| crystal | symmetry | system | method | remark | formation energy [eV] |
|---|---|---|---|---|---|
| rhombohedral Ru$_{3}$Co$_{5}$Si$_{8}$ | R3 | neutral ruthenium-on-cobalt antisite (next to 7 Si), pure-element reservoirs, 32-atom supercell | r2SCAN+rVV10 | doubtful: it includes the strain energy of another functional's geometry | -0.41 |
| orthorhombic Ti$_{10}$Ge$_{3}$Si$_{3}$ | Amm2 | neutral missing titanium atom (next to 2 Ge, 3 Si and 10 Ti), pure-element reservoirs, 32-atom supercell | MS-B86bl | doubtful: it includes the strain energy of another functional's geometry | 3.50 |
| tetragonal Ta$_{3}$Sn | P4/mmm | neutral tin-on-tantalum antisite (site 1 of 2), 32-site supercell, μ_Sn at the Sn-rich limit | mBEEF | doubtful: it includes the strain energy of another functional's geometry | 0.94 |
| orthorhombic SrCaAuAl | Amm2 | neutral calcium self-interstitial, pure-element reservoirs, 24-atom supercell | DFT-HSE06 | doubtful: it includes the strain energy of another functional's geometry | 1.66 |
| orthorhombic Sc$_{7}$AlN$_{8}$ | Pmmm | neutral missing nitrogen atom (site 4 of 4), pure-element reservoirs, 32-atom supercell | MACE-MPA-0 (machine-learned potential) | - | 3.14 |
| triclinic SrAg$_{2}$BiF$_{8}$ | P$\bar{1}$ | neutral missing silver atom, pure-element reservoirs, 36-atom supercell | PET-MAD-S 1.6 (machine-learned potential) | doubtful | 2.19 |
| trigonal Zr$_{3}$Co$_{2}$In$_{3}$ | P31m | neutral indium-on-cobalt antisite, pure-element reservoirs, 24-atom supercell | PET-OMat-S (machine-learned potential) | - | 0.94 |
| triclinic HfTi$_{2}$N$_{3}$ | P$\bar{1}$ | neutral hydrogen interstitial defect, pure-element reservoirs, 24-atom supercell | DFT-r2SCAN | - | 2.04 |
| Mg3GaAlN4 | Cc | neutral Mg vacancy (site 1 of 3), 36-atom cell, from the pure elements | DFT-PBEsol | doubtful: a label or description may not fit the structure that was computed | 3.88 |
| ZrTe$_{3}$ (zirconium tritelluride) | - | neutral missing zirconium atom in a sheet, 32-site supercell, μ_Te at the Te-rich limit | r2SCAN+SOC | doubtful: it includes the strain energy of another functional's geometry | 1.44 |
| CaLaRh2 | P4/mmm | neutral Ca vacancy, 32-atom cell, from the pure elements | DFT-r2SCAN | - | 2.61 |
| triclinic SrBiBS$_{4}$ | P$\bar{1}$ | neutral hydrogen interstitial defect, pure-element reservoirs, 28-atom supercell | PBEsol+D3(BJ) | doubtful: it includes the strain energy of another functional's geometry | 1.03 |
| triclinic HgGa$_{2}$Se$_{3}$Te | P1 | neutral missing tellurium atom, pure-element reservoirs, 35-atom supercell | DFT-HSE06 | - | 1.81 |
| trigonal NbMo$_{3}$Al$_{2}$C$_{2}$ | P3m1 | neutral aluminum-on-molybdenum antisite (site 3 of 3), pure-element reservoirs, 32-atom supercell | PET-OMAD-S (machine-learned potential) | - | 0.75 |
| triclinic Ga$_{2}$Al$_{2}$NP$_{3}$ | P1 | neutral missing phosphorus atom (site 2 of 3), pure-element reservoirs, 32-atom supercell | SevenNet-0 (machine-learned potential) | - | 1.66 |
| Si2CGe | Cm | neutral Si vacancy (site 8 of 8), 48-atom cell, from the pure elements | PET-OMat-S (machine-learned potential) | - | -0.55 |
| Nb2ReS8Ta | Imm2 | neutral rhenium on the sulfur site (site 2 of 4), 24-atom cell, from the pure elements | DFT-HSE06 | doubtful: it includes the strain energy of another functional's geometry | 4.26 |
| trigonal Rb$_{3}$NaBe$_{2}$F$_{8}$ | P$\bar{3}$m1 | neutral sodium self-interstitial, pure-element reservoirs, 28-atom supercell | r2SCAN+D4 | - | 2.81 |
| tetragonal Ge$_{4}$SiC | I$\bar{4}$m2 | neutral silicon-on-germanium antisite (next to 2 Ge and 2 Si), pure-element reservoirs, 30-atom supercell | DFT-HSE06 | doubtful: it includes the strain energy of another functional's geometry | -0.10 |
| tetragonal SrMg$_{6}$Ga$_{2}$ | P4/mmm | neutral missing strontium atom, pure-element reservoirs, 36-atom supercell | PET-OMat-S (machine-learned potential) | - | 2.72 |
| rhombohedral Na$_{3}$LaCl$_{6}$ | R$\bar{3}$ | neutral missing sodium atom (site 1 of 2), pure-element reservoirs, 30-atom supercell | r2SCAN+D3(BJ)-ATM | - | 5.77 |
| tetragonal La$_{5}$AlSe$_{8}$ | I$\bar{4}$ | neutral missing lanthanum atom (site 2 of 2), pure-element reservoirs, 28-atom supercell | DFT (LDA) | doubtful: it includes the strain energy of another functional's geometry | 3.51 |
| tetragonal SrRh$_{2}$B$_{2}$N | I4/mmm | neutral boron-on-nitrogen antisite, pure-element reservoirs, 30-atom supercell | DFT-HSE06 | doubtful: it includes the strain energy of another functional's geometry | 3.11 |
| Mg3Ni4P4 | C2/m | neutral Ni-on-Mg antisite (6-fold site), 33-atom cell, from the pure elements | DFT-r2SCAN | - | 1.17 |